crystal  space group  theory  remark  formation energy referenced to the Pm3̄m phases of AlF₃ and AlCl₃ [meV atom⁻¹]
Al2 Cl3 F3  Fmmm, no. 69  TPSS  doubtful: it includes the strain energy of another functional's geometry  86.07